Sr2AlSbS5 (Cmc2_1) / r²SCAN+SOC / valence spin splitting: 2 meV / conduction spin splitting: 12 meV